crystal  case  theory  remark  result
(101) surface of α-cristobalite SiO2 with 4.9 Q³ silanols/nm²  band of the C-C stretch of CH bonded to two C and Hf (the lower in wavenumber of 2 such; one mode per cell) at the reacting site after the step O-Hf(C5H5)(NMe2)2* → O-HfH(C5H5)(NMe2)* + MeN=CH2 (earlier: HfCp(NMe2)3 binds at O-H and loses NMe2 as HNMe2), cell area 1.6 nm²  r2SCAN+rVV10  not checked against measurements; the product may have lower forms  infrared intensity I_⊥ (per cell, field perpendicular to the surface plane) 0.3 km/mol
hydroxylated (-111)-oriented monoclinic HfO2 surface with 2.3 × 10¹⁴ terminal and 2.3 × 10¹⁴ bridging OH per cm²  band of the O-H stretch of hydrogen-bonded OH bonded to two Hf (3 modes per cell) at the reacting site before the step O-H* + TiCl4 → O-TiCl3* + HCl, cell area 1.3 nm²  GGA-PBEsol  not checked against measurements; rough, from few k-points  sum of the two in-plane components of the infrared intensity per cell 7500 km/mol
otherwise H-covered Si(001)-2×1  band of the Ge-H stretch of GeH bonded to Ge and two Si (one mode per cell) at the reacting site before the step Br* + H* → HBr(g) (at the two atoms of one dimer (Ge-Br and Ge-H)), 2.4 nm² cell  GGA-PBEsol  not checked against measurements  infrared intensity I_⊥ (per cell, field perpendicular to the surface plane) 15 km/mol
β-Si3N4(0001) with 6.0 NH2 and 6.0 NH per nm²  band of the umbrella of CH3 bonded to C (mixed with the wag of CH2 bonded to C and N; 2 modes per cell) at the reacting site before the step N-Hf(NH2)(NEtMe)2* + NH3 → N-Hf(NH2)2(NEtMe)* + HNEtMe (earlier: Hf(NEtMe)4 binds at N-H and loses NEtMe as HNEtMe, then NH3 replaces the grafted group's NEtMe with NH2, releasing HNEtMe), 1.5 nm² cell  GGA-PBEsol  not checked against measurements  infrared intensity I_⊥ (per cell, field perpendicular to the surface plane) 0.7 km/mol
amorphous InGaZnO4 with 6.9 OH per nm²  band of the rock of CH3 bonded to Si (mixed with the antisymmetric Si-C stretch of CH3 bonded to Si; the 2nd highest in wavenumber of 3 such; 2 modes per cell) at the reacting site after the step O-H* + SiMe3(NMe2) → O-SiMe3* + HNMe2, 1.2 nm² cell  rev-vdW-DF2  not checked against measurements; one small patch, and a learned potential made the glass; the product may have lower forms  infrared intensity I_⊥ (per cell, field perpendicular to the surface plane) 13 km/mol
bare Mo(110)  band of the antisymmetric deformation of CH3 bonded to N (the lower in wavenumber of 2 such; 2 modes per cell) at the reacting site before the step NMe2* → NMe* + CH3* (earlier: NMe2 is adsorbed alone), 1.1 nm² cell  GGA-PBEsol  not checked against measurements  infrared intensity I_⊥ (per cell, field perpendicular to the surface plane) 0.0 km/mol
bare Ru(0001) surface  band of the antisymmetric W-F stretch of F bonded to Ru and W (the higher in wavenumber of 2 such; one mode per cell) at the reacting site before the step WF5* → WF4* + F* (earlier: WF6 dissociates at its bond to F), cell area 1.0 nm²  rev-vdW-DF2  not checked against measurements  infrared intensity I_⊥ (per cell, field perpendicular to the surface plane) 0.0 km/mol
sphalerite-type ZnS(110) with a 2:1 mix of molecular and dissociated (SH + H) H2S, totaling one molecule per surface Zn  band of the scissor of SH2 bonded to Zn (the higher in wavenumber of 2 such; one mode per cell) at the reacting site after the step S-H* + SiMe3(NMe2) → S-SiMe3* + HNMe2, cell area 1.2 nm²  rev-vdW-DF2  not checked against measurements; the product may have lower forms  infrared intensity I_⊥ (per cell, field perpendicular to the surface plane) 0.4 km/mol
(10-10) surface of AlN with one OH group bonded to each outermost aluminum and one hydrogen atom to each outermost nitrogen  band of the O-H stretch of OH bonded to Al (one mode per cell) at the reacting site after the step O-H* + HfCl4 → O-HfCl3* + HCl, cell area 0.9 nm²  HSE06-D3(BJ)  not checked against measurements; this method's intensities are noisy here, and weak ones by twofold or more; the product may have lower forms  infrared intensity I_⊥ (per cell, field perpendicular to the surface plane) 42 km/mol
bare Ir(111) surface  band of the C-H stretch of CH bonded to two C and Ru (5 modes per cell) at the reacting site after the step RuCp2 → Ru(C5H5)* + C5H5*, cell area 1.0 nm²  r2SCAN+rVV10  not checked against measurements; the product may have lower forms  infrared intensity I_⊥ (per cell, field perpendicular to the surface plane) 1.9 km/mol
bare Rh(111)  band of the bend of CH bonded to two C and Rh (the 5th highest in wavenumber of 6 such; 2 modes per cell) at the reacting site before the step C5H5* + H* → CpH (earlier: CpH dissociates at a bond to H), 1.0 nm² cell  r2SCAN+rVV10  not checked against measurements  infrared intensity I_⊥ (per cell, field perpendicular to the surface plane) 0.2 km/mol
ZnO(0001) (wurtzite, hydroxylated, bridging OH 5.6/nm²)  band of the Zn-O stretch of O bonded to Hf and Zn (mixed with the Zn-O stretch of OH bonded to Hf and Zn; one mode per cell) at the reacting site after the step O-H* + HfCl4 → O-HfCl3* + HCl, cell area 1.1 nm²  r2SCAN+rVV10  not checked against measurements; the slab has an unscreened polarization field; the product may have lower forms  infrared intensity I_⊥ (per cell, field perpendicular to the surface plane) 17 km/mol
4H-SiC(0001):OH (1 OH per top Si)  band of the O-H stretch of hydrogen-bonded OH bonded to Si (the 2nd highest in wavenumber of 3 such; one mode per cell) at the reacting site after the step O-H* + HfCl4 → O-HfCl3* + HCl, cell area 1.0 nm²  GGA-PBEsol  not checked against measurements; an idealized termination; the product may have lower forms  infrared intensity I_⊥ (per cell, field perpendicular to the surface plane) 270 km/mol
bare monoclinic ZrO2(-111)  band of the Mo-O stretch of O bonded to Mo and Zr (the higher in wavenumber of 2 such; one mode per cell) at the reacting site after the step MoO2Cl2 → MoO2Cl* + Cl*, 1.3 nm² cell  r2SCAN+rVV10  not checked against measurements; the product may have lower forms  infrared intensity I_⊥ (per cell, field perpendicular to the surface plane) 11 km/mol
hydroxylated α-Al2O3(0001) with a bridging OH density of 15.3 nm⁻²  band of the O-H stretch of OH bonded to two Al (the lower in wavenumber of 2 such; one mode per cell) at the reacting site before the step O-H* + RuCp2 → O-Ru(C5H5)* + CpH, cell area 1.4 nm²  GGA-PBEsol  not checked against measurements  infrared intensity I_⊥ (per cell, field perpendicular to the surface plane) 6.8 km/mol
2×1 reconstruction of clean Si0.25Ge0.75(001)  band of the rock of PH2 bonded to Si (one mode per cell) at the reacting site after the step PH3(g) → PH2* + H* (at the two atoms of one dimer (bare Si and bare Si)), cell area 2.5 nm²  GGA-PBEsol  not checked against measurements; the product may have lower forms  infrared intensity I_⊥ (per cell, field perpendicular to the surface plane) 1.7 km/mol